First-principles data

Mn4O3F5 (Imm2)
functional: r²SCAN+U
Pugh's ratio B/G: 2.88
longitudinal acoustic velocity: 6.47 km/s
transverse wave speed cT: 3.15 km/s
mean sound velocity vm: 3.54 km/s
Debye temperature θD: 467 K
κL,min: 1.4 W m⁻¹ K⁻¹

CaFeAuP (P4/nmm)
functional: DFT (r2SCAN)
remark: metallic, and in good metals electrons carry most of the heat
Pugh's ratio B/G: 2.26
longitudinal acoustic velocity: 4.12 km/s
transverse wave speed cT: 2.17 km/s
mean sound velocity vm: 2.43 km/s
Debye temperature θD: 273 K
κL,min: 0.67 W m⁻¹ K⁻¹

CrSnO4 (P21/c)
functional: r²SCAN+U
Pugh's ratio B/G: 2.07
longitudinal acoustic velocity: 7.78 km/s
transverse wave speed cT: 4.22 km/s
mean sound velocity vm: 4.71 km/s
Debye temperature θD: 635 K
κL,min: 1.9 W m⁻¹ K⁻¹

Pd4Ge3Si (Pm)
functional: DFT (r2SCAN)
remark: metallic, and in good metals electrons carry most of the heat
Pugh's ratio B/G: 2.55
longitudinal acoustic velocity: 4.95 km/s
transverse wave speed cT: 2.51 km/s
mean sound velocity vm: 2.81 km/s
Debye temperature θD: 334 K
κL,min: 0.88 W m⁻¹ K⁻¹

CuAlGe (F-43m)
functional: DFT (r2SCAN)
remark: metallic, and in good metals electrons carry most of the heat
Pugh's ratio B/G: 2.45
longitudinal acoustic velocity: 5.25 km/s
transverse wave speed cT: 2.70 km/s
mean sound velocity vm: 3.02 km/s
Debye temperature θD: 359 K
κL,min: 0.94 W m⁻¹ K⁻¹

MnRhP2 (Pmc21)
functional: DFT (r2SCAN)
remark: metallic, and in good metals electrons carry most of the heat
Pugh's ratio B/G: 1.29
longitudinal acoustic velocity: 5.84 km/s
transverse wave speed cT: 3.61 km/s
mean sound velocity vm: 3.98 km/s
Debye temperature θD: 499 K
κL,min: 1.3 W m⁻¹ K⁻¹

stibioclaudetite (SbAsO3)
functional: r²SCAN+rVV10
Pugh's ratio B/G: 1.28
longitudinal acoustic velocity: 3.12 km/s
transverse wave speed cT: 1.93 km/s
mean sound velocity vm: 2.12 km/s
Debye temperature θD: 252 K
κL,min: 0.61 W m⁻¹ K⁻¹

C8H8Br2N2O3 (Cc)
functional: r²SCAN+rVV10
Pugh's ratio B/G: 2.24
longitudinal acoustic velocity: 3.24 km/s
transverse wave speed cT: 1.72 km/s
mean sound velocity vm: 1.92 km/s
Debye temperature θD: 258 K
κL,min: 0.76 W m⁻¹ K⁻¹

Mg3Cu7Zn2 (R-3m)
functional: DFT (r2SCAN)
remark: metallic, and in good metals electrons carry most of the heat
Pugh's ratio B/G: 3.13
longitudinal acoustic velocity: 4.85 km/s
transverse wave speed cT: 2.30 km/s
mean sound velocity vm: 2.59 km/s
Debye temperature θD: 318 K
κL,min: 0.90 W m⁻¹ K⁻¹

La2IrAu3Al4 (P-4m2)
functional: DFT (r2SCAN)
remark: metallic, and in good metals electrons carry most of the heat
Pugh's ratio B/G: 2.97
longitudinal acoustic velocity: 4.08 km/s
transverse wave speed cT: 1.97 km/s
mean sound velocity vm: 2.21 km/s
Debye temperature θD: 241 K
κL,min: 0.60 W m⁻¹ K⁻¹

AgSn4(PO4)6 (P-1)
functional: DFT (r2SCAN)
Pugh's ratio B/G: 1.89
longitudinal acoustic velocity: 5.25 km/s
transverse wave speed cT: 2.93 km/s
mean sound velocity vm: 3.26 km/s
Debye temperature θD: 410 K
κL,min: 1.1 W m⁻¹ K⁻¹

Cu4Zn4Ga (I4/mmm)
functional: DFT (r2SCAN)
remark: metallic, and in good metals electrons carry most of the heat
Pugh's ratio B/G: 2.83
longitudinal acoustic velocity: 4.68 km/s
transverse wave speed cT: 2.29 km/s
mean sound velocity vm: 2.57 km/s
Debye temperature θD: 328 K
κL,min: 0.94 W m⁻¹ K⁻¹